{"compound": "Nb4WC2N3", "space_group": "P-6m2, No. 187", "method": "MACE-MPA-0 (machine-learned potential)", "Voigt–Reuss–Hill shear modulus [GPa]": 156.4, "VRH-averaged elastic modulus E [GPa]": 414.2, "C11 [GPa]": 642.5, "C12 [GPa]": 278.8, "C13 [GPa]": 247.1, "C33 [GPa]": 695.6}
{"compound": "Mg2HgP2", "space_group": "P3m1, No. 156", "method": "PET-OMAD-S (machine-learned potential)", "Voigt–Reuss–Hill shear modulus [GPa]": 21.14, "VRH-averaged elastic modulus E [GPa]": 57.07, "C11 [GPa]": 103.4, "C12 [GPa]": 62.32, "C13 [GPa]": 34.95, "C33 [GPa]": 101.3}